Computed values

At the r²SCAN+rVV10 level, TlYTe4 (P4/nmm) shows a formation energy of -0.79 eV per atom.